{"compound": "dimerized Ge(100)-(2×1) with one terminal Ge-H bond per dimer atom", "system": "etch step (*Ge)GeI3 → *GeI + GeI2(g) (GeI2 leaving; once the site has reacted with 2 HI), 1.28 nm² supercell", "method": "r2SCAN+rVV10", "remark": "may include the relief of strain in an etched pit", "ΔE_ZPE to the separated products [eV]": -0.03}